HSE06 on r²SCAN geometries run on glassy InGaZnO4, O atom (bonded to 1 In, 2 Ga and 1 Zn; 2.78 Å from the defect) at an O vacancy holding one H (charge -1; as H on metal; the missing O was bonded to 2 In, 1 Ga and 1 Zn; nearest metals Zn at 1.6 Å, Ga at 2.2 Å, In at 2.4 Å, Ga at 3.1 Å and In at 3.3 Å) (remark: such values missed their lab check; a learned potential made the glass; metals trap two of the electrons, and in HSE06 such forms are almost never as stable as charge +1) finished: electric quadrupole coupling constant C_Q of the O-17 nucleus = 2.64 MHz